an N dangling bond (backed by two Si) with Se in place of the N near the interface of Si3N4 on the polar faces of Al0.25Ga0.75N, 1.8 Å into the amorphous Si3N4 from interface 2, the N face, (000-1), of Al0.25Ga0.75N against Si3N4 by HISS (remark: one site in one model; not checked against measurements) -> passivation reaction energy (negative if exothermic) exchanging atoms with trigonal Se and N2 molecules (Fermi level at mid-gap of Al0.25Ga0.75N) -1.39 eV